First-principles data

Y3PdZn3Si2 in P-62m was studied in DFT (r2SCAN), where its electric field gradient (EFG) V_zz at yttrium nuclei equals -2.58 ×10²¹ V/m², its η_Q(Y) equals 0.38, its electric field gradient (EFG) V_zz at palladium nuclei equals 0.96 ×10²¹ V/m², its η_Q(Pd) equals 0.00, its Pd quadrupolar coupling constant C_Q (absolute value) equals 15.3 MHz and its position of the highest-frequency peak in the palladium NQR spectrum equals 4.58 MHz. γ-glycine (C2H5O2N) was studied in r2SCAN+rVV10, where its shear modulus equals 15.0 GPa, its elastic modulus equals 38.9 GPa, its Poisson ratio (ν) equals 0.30, its density equals 1.67 g/cm3, its bulk modulus equals 31.2 GPa and its universal anisotropy index A^U equals 1.3.